Computed values

MgZnC (space group #129), 1/1 superlattice by B3LYP => onset of strong absorption (10 per μm) 3.281 eV, reflectance at 589 nm 26.94 %, refractive index at 589 nm 3.158, extinction coefficient at 589 nm 0.040, refractive index at 193 nm 2.354, extinction coefficient at 193 nm 1.806
CoRhIn$_4$ (space group #47), 2/2 superlattice by r2SCAN meta-GGA => formation energy -0.18 eV/atom
AgCd$_5$ (space group #123) by EV93 => calculated band gap 0.00 eV
Ba$_2$Co$_3$Rh$_3$Pb$_4$ (space group #191), 2/2 superlattice by GGA-PBEsol => density 10.64 g/cm³, mean distance to the nearest neighbour 2.773 Å, lattice constant a 5.924 Å, lattice constant c 16.32 Å, mean distance from Rh to its 8 nearest neighbours 2.842 Å, mean distance from Co to its 8 nearest neighbours 2.782 Å
NbAsP (space group #10), 1/1 superlattice by GGA-PBEsol => formation energy -0.68 eV/atom
Cu3Ni3Sn2 (space group P-6m2), 1 + 1 superlattice by PET-OMat-S (machine-learned potential) => bulk modulus 137 GPa
Ga$_2$Se$_2$Te (space group #109) by AM05 (remark: doubtful) => electron effective mass 0.39 m_e
CsScTe2 (space group R-3m) by PET-OMat-S+D3(BJ) (machine-learned potential) => elastic constant C44 22.83 GPa, highest zone-centre vibration of the computed cell 234.6 cm⁻¹, Poisson's ratio (Hill average) 0.251, longitudinal speed of sound in a polycrystal 3.343 km/s, transverse speed of sound in a polycrystal 1.929 km/s, elastic Debye temperature 195.2 K
Co$_2$Ag (space group #139) by GGA-PBEsol => formation energy 0.27 eV/atom
Bi$_2$VSbO$_8$ (space group #82), 1/1 superlattice by HSE06 hybrid DFT => density 7.537 g/cm³, mean distance to the nearest neighbour 1.904 Å, lattice constant a 5.240 Å, lattice constant c 11.53 Å, mean distance from V to its 4 nearest neighbours 1.722 Å, mean distance from Sb to its 4 nearest neighbours 1.887 Å
GdInO$_3$ (gadolinium indate) (space group #156), 1/1 superlattice by DSH => magnetic moment 1.40 μB/atom
LuHBr$_2$ (space group #194) by TASK => electron effective mass 1.08 m_e